Simulation summary

With rev-vdW-DF2, we obtain for HCOOH(ads) on Ru(101̄5) at a preadsorbed DMBD coverage of 1.2 nm⁻² (1.69 nm² cell, dmbd: 2,3-dimethylbutadiene) (remark: an adsorbed state may be short-lived) a d(O_ads–Ru_surf), shortest of 2.03 angstrom, a d(C_ads–Ru_surf), shortest of 2.15 angstrom, a longest O-C bond length in the adsorbate of 1.44 angstrom, an adsorbate C–H bond length of 1.10 angstrom and an adsorbate O–H bond length of 0.98 angstrom.